DFT results

r2SCAN+rVV10 run on clean (-111) face of ZrO2 in the monoclinic phase, Cl atom (in Cl3Ti; bonded to Ti, and to Zr of the surface) of the adsorbed product of the step TiCl3* → TiCl2* + Cl* (earlier: TiCl4 dissociates at its bond to Cl), coverage 0.75 per nm² (remark: the product may have lower forms) finished: length of the Cl–Ti bond = 2.30 Å, chlorine–zirconium bond distance to the surface = 2.88 Å, z − z(top heavy atom of the adsorbate-free surface) = 1.4 Å